Computed values

| Crystal | Space group | System | Functional | Remark | Result |
|---|---|---|---|---|---|
| titanite-type CaGe2O5 | C2/c | Cu substituting for Ge (4-fold site), 1 in 8 | GGA-PBEsol | - | total magnetization of the cell 3 Bohr magnetons; largest local magnetic moment (spin contribution) 0.936 Bohr magnetons |
| magnesium manganese nitride Mg3MnN3 | P-3 | neutral magnesium self-interstitial, 42-atom supercell | r²SCAN | - | total magnetization of the cell 0.001 Bohr magnetons; largest local magnetic moment (spin contribution) 2.191 Bohr magnetons |
| FeAsO4 | Pmn21 | substitutional tin impurity at the iron site, sublattice concentration 1/4 | GGA-PBEsol | not the ground state | total magnetization of the cell 14 Bohr magnetons; largest local magnetic moment (spin contribution) 3.889 Bohr magnetons |
| MnCO3 | P2/c | neutral manganese vacancy defect, 40-atom supercell | DFT-LDA | not the ground state | total magnetization of the cell 33 Bohr magnetons; largest local magnetic moment (spin contribution) 4.767 Bohr magnetons |
| barium carbide BaC2 | C2/c | substitutional cesium impurity at the barium site, Cs doping level: 25% | r²SCAN+D3(BJ)-ATM | - | total magnetization of the cell 1 Bohr magnetons; largest local magnetic moment (spin contribution) 0.078 Bohr magnetons |
| V2OF4 | P-1 | substitutional titanium impurity at the vanadium site, sublattice concentration 1/8 | r²SCAN | - | total magnetization of the cell 15 Bohr magnetons; largest local magnetic moment (spin contribution) 2.048 Bohr magnetons |
| barium lanthanum ruthenium oxide Ba2LaRuO6 | P-1 | substitutional arsenic impurity at the oxygen site (site 3 of 3), sublattice concentration 1/18 | r²SCAN | not the ground state | total magnetization of the cell 8 Bohr magnetons; largest local magnetic moment (spin contribution) 1.668 Bohr magnetons |
| barium cobalt oxide Ba5Co5O14 | P-3m1 | substitutional carbon impurity at the oxygen site (site 1 of 3), sublattice concentration 1/14 | r²SCAN+rVV10 | - | total magnetization of the cell 11 Bohr magnetons; largest local magnetic moment (spin contribution) 2.909 Bohr magnetons |
| Cd4FeOSe4 | I-4 | neutral hydrogen interstitial, 30-atom supercell | HSE | - | total magnetization of the cell 11.25 Bohr magnetons; largest local magnetic moment (spin contribution) 3.509 Bohr magnetons |
| YH2Cl | P6/mmm | substitutional selenium impurity at the chlorine site, Se doping level: 25% | WC | doubtful | total magnetization of the cell 0.440 Bohr magnetons; largest local magnetic moment (spin contribution) 0.226 Bohr magnetons |
| Mg2Cd4SeTe5 | P3m1 | substitutional arsenic impurity at the tellurium site (site 1 of 5), sublattice concentration 1/15 | MS0 | doubtful: the moment doesn't fit the electron count, so bands are partly filled on this k-mesh | total magnetization of the cell 0.538 Bohr magnetons; largest local magnetic moment (spin contribution) 0.067 Bohr magnetons |
| magnesium cadmium telluride Mg2Cd5Te7 | R3m | substitutional antimony impurity at the tellurium site (site 6 of 7), sublattice concentration 1/21 | r²SCAN+D4 | doubtful: the moment doesn't fit the electron count, so bands are partly filled on this k-mesh | total magnetization of the cell 0.511 Bohr magnetons; largest local magnetic moment (spin contribution) 0.113 Bohr magnetons |
| Cu2ZnSiSe3Te | Cm | neutral copper-on-tellurium antisite defect, 32-atom supercell | PBEsol+D3(BJ) | doubtful | total magnetization of the cell 0.129 Bohr magnetons; largest local magnetic moment (spin contribution) 0.015 Bohr magnetons |
| 2H-SnS2 | P-3m1 | substitutional tantalum impurity at the tin site, sublattice concentration 1/9 | r²SCAN+D3(BJ) | doubtful | total magnetization of the cell 0.999 Bohr magnetons |
| beta-cristobalite SiO2 | I-42d | substitutional iridium impurity at the silicon site, sublattice concentration 1/16 | r²SCAN | - | total magnetization of the cell 3 Bohr magnetons; largest local magnetic moment (spin contribution) 1.456 Bohr magnetons |
| strontium ruthenium cobalt oxide SrRuCoO6 | P312 | neutral fluorine interstitial, 27-atom supercell | GGA-PBEsol | - | total magnetization of the cell 2.001 Bohr magnetons; largest local magnetic moment (spin contribution) 0.556 Bohr magnetons |